r²SCAN+rVV10 predicts that NbMoSeTe$_{3}$ (P$\bar{6}$m2) (-2.25% uniaxial strain along [1-100]) has a theoretical bandgap energy of 0.00 eV.
SG4 gives RuCoAg$_{2}$Al$_{6}$ (P3m1) (on the lattice of RuCoCu2Al6) a theoretical bandgap energy of 0.00 eV.
SG4 gives Mg2TiCd (P4/mmm) a bulk modulus B$_{0}$ of 66 GPa.
SevenNet-l3i5 (machine-learned potential) predicts that Cd$_{4}$N$_{3}$ (I4/mmm) has a G$_{VRH}$ of 18.50 GPa, a Hill-averaged Young's modulus of 51.30 GPa, an elastic modulus C$_{11}$ of 110.3 GPa, an elastic modulus C$_{12}$ of 98.54 GPa, an elastic modulus C$_{13}$ of 45.45 GPa and an elastic modulus C$_{33}$ of 97.50 GPa.
PBEsol gives LiLaTe2 (R-3m) a bulk modulus B$_{0}$ of 33 GPa.
PBEsol gives Tl$_{2}$PdF$_{3}$Cl (Amm2) a transverse elastic wave velocity in the polycrystal of 1.138 km s⁻¹ and a Debye temperature Θ$_{D}$ from the average sound velocity of 136.8 K.
r²SCAN+D3(BJ) predicts that C$_{2}$H$_{4}$P$_{4}$ (Cc) (at 1.5 GPa) has a volume of 14.4 Å³ per atom.
PBEsol gives WRuNi$_{2}$ (I4/mmm) a Debye temperature Θ$_{D}$ from the average sound velocity of 437.7 K.
PBEsol predicts that Ta$_{3}$Hf$_{4}$ (I4/mmm) has an elastic modulus C$_{33}$ of 158.7 GPa, an elastic modulus C$_{44}$ of 47.40 GPa, a Poisson's ratio from the Hill-averaged bulk and shear moduli of 0.376, a polycrystalline longitudinal elastic wave velocity v$_{l}$ of 3.481 km s⁻¹, a transverse elastic wave velocity in the polycrystal of 1.552 km s⁻¹ and a Debye temperature Θ$_{D}$ from the average sound velocity of 193.0 K.
r2SCAN predicts that Zn3STe2 (C222) (-1.5% biaxial strain in the (001) plane) has a volume of 22.7 Å³ per atom.
HISS+SOC gives CH$_{3}$Cl (P2$_{1}$/c) a theoretical bandgap energy of 7.68 eV.
N12 predicts that BaPbAl4Se4Te4 (C222) has an E$_{onset}$ (α = 10 μm⁻¹) of 2.489 eV, a reflectivity at 589 nm of 30.86 %, a real refractive index (589 nm) of 3.499, an optical constant k at λ = 589 nm of 0.028, a real refractive index (193 nm) of 1.587 and an optical constant k at λ = 193 nm of 2.123.
OFR2 predicts that MgZrCo$_{2}$ (Fm$\bar{3}$m) (+4.5% biaxial strain in the (110) plane) has an electronic density of states near the Fermi level (within about 0.2 eV) of 0.425 states/eV per atom and a ⟨v$_{F}$⟩ of 3.110 10⁵ m/s.
r2SCAN predicts that PtAg$_{2}$Au$_{2}$ (Cm) has a volume of 16.9 Å³ per atom.
HSE06 gives wurtzite BeSe (P63mc) a volume of 17.0 Å³ per atom.
PBEsol predicts that W$_{3}$MoCu$_{2}$Al$_{10}$ (P4/mmm) (+1% biaxial strain in the (001) plane) has a volume of 14.7 Å³ per atom.
v2-sregTM predicts that La$_{5}$As$_{4}$Bi (I4/mmm) (-1% uniaxial strain along [110]) has a reflectivity at 589 nm of 33.84 %, a real refractive index (589 nm) of 3.096, an optical constant k at λ = 589 nm of 1.393, a real refractive index (193 nm) of 1.405 and an optical constant k at λ = 193 nm of 2.088.
HSE06 gives CdH$_{12}$TeO$_{9}$ (R3) a ΔE$_{f}$ of -1.09 eV per atom.
PET-MAD-S 1.6 (machine-learned potential) gives SnZn$_{5}$Se$_{5}$Te (P3m1) (remark: without LO-TO splitting) a highest-frequency Γ mode without LO–TO splitting of 239 cm⁻¹.
SOGGA11 gives Mg$_{5}$Zr$_{3}$ (I4/mmm) an electronic density of states near the Fermi level (within about 0.2 eV) of 1.088 states/eV per atom.
PET-OMat-S (machine-learned potential) predicts that ilmenite-type zinc metatitanate (R$\bar{3}$) has a volume of 10.7 Å³ per atom.
PBEsol+D3(BJ) predicts that Cd$_{2}$Sn$_{2}$SiO$_{8}$ (C2/m) has a ΔE$_{f}$ of -1.61 eV per atom.
r²SCAN+D3(BJ) predicts that AsSeCl (P21/m) (remark: without LO-TO splitting) has a highest-frequency Γ mode without LO–TO splitting of 277 cm⁻¹.
r²SCAN+rVV10 predicts that tetragonal Ag4IrNiAl6 (P4mm) has an electronic density of states near the Fermi level (within about 0.4 eV) of 0.296 states/eV per atom.
r2SCAN predicts that HgGe$_{3}$C$_{2}$ (P3m1) has a volume of 16.8 Å³ per atom.
r²SCAN+rVV10 gives C$_{5}$H$_{13}$N$_{3}$O$_{3}$ (P$\bar{1}$) (-1% biaxial strain in the (001) plane) (remark: doubtful) an average electron effective mass of 6.51 mₑ.
PET-MAD-S 1.6 (machine-learned potential) gives AgYPo$_{2}$ (R$\bar{3}$m) a volume of 31.6 Å³ per atom.
mBJ gives ordered Sn$_{0.2}$Ge$_{0.8}$Te (Cm) (-1% uniaxial strain along [100]) (remark: doubtful: the gap is so narrow that the bands may be inverted) a harmonic average of the effective mass of holes over crystal directions of 0.053 mₑ.
DD-RSH-CAM predicts that LiCoC$_{4}$O$_{4}$ (P$\bar{4}$3m) (at 6 GPa) has a theoretical bandgap energy of 7.48 eV.
PET-MAD-S 1.6 (machine-learned potential) gives Hg$_{2}$CdSTe$_{2}$ (I$\bar{4}$m2) a softest optical mode frequency at q = 0 (negative if unstable) of 15.17 cm⁻¹.
r2SCAN gives La$_{3}$Zn$_{4}$Si$_{2}$ (P$\bar{6}$2m) (on the lattice of Sc3Zn4Si2) a bulk modulus B$_{0}$ of 178 GPa.
LDA gives Ge4SeTe3 (Cm) a harmonic average of the effective mass of holes over crystal directions of 0.232 mₑ.